An In atom (neighbours O at 2.08, 2.09, 2.17, 2.20, 2.25 and 2.42 Å; nearest metal In at 3.07 Å; 2.6 Å from the defect) at interstitial H (charge +1; as a hydroxyl; nearest metals In at 2.5 Å, In at 2.6 Å, In at 2.7 Å, In at 2.8 Å and In at 2.9 Å) in amorphous In2O3 was studied in r2SCAN ΔSCF (remark: not checked against measurements; a learned potential made the glass; without the cell's charged background, about 0.2 eV higher per unit of positive charge), where its core-level In 3d binding-energy shift (relative to its element's mean in the defect-free film) equals 0.26 eV.

Within LAK ΔSCF on r2SCAN geometries, an In atom (neighbours O at 2.11, 2.13, 2.20, 2.30 and 2.38 Å; H at 1.81 Å; nearest metal In at 3.22 Å; 1.81 Å from the defect) at an O vacancy holding two H (charge 0; as two H on metals; the missing O was bonded to 4 In; nearest metals In at 2.2 Å, In at 2.2 Å, In at 2.2 Å, In at 2.4 Å and In at 3.7 Å) in amorphous In-Ga mixed oxide with a molar In-to-Ga ratio of 3:1 (remark: not checked against measurements; a learned potential made the glass) is found to have a core-level In 3d binding-energy shift (relative to its element's mean in the defect-free film) of 0.08 eV.

Within PBEsol ΔSCF on HSE06 geometries, an In atom (bonded to 1 N at 2.07 Å and 4 O at 2.12 to 2.21 Å; bonded to the added N; 1.2 Å into the amorphous InGaZnO4 from the interface) at an O vacancy with 2 N in place of 2 O beside it (charge 0; 2.6 Å into the amorphous InGaZnO4 from the interface) in a stack of amorphous SiO2 on amorphous InGaZnO4 (model 2) (remark: atoms' shifts narrowly missed their lab check; one small model of the interface; includes a wider rearrangement of the stack; atoms move off their sites) is found to have a core-level In 3d binding-energy shift (relative to the same atom without the defect) of -0.30 eV, an initial-state part of the In 3d shift (relative to the same atom without the defect) of -0.16 eV and a final-state (screening) part of the In 3d shift (relative to the same atom without the defect) of -0.14 eV.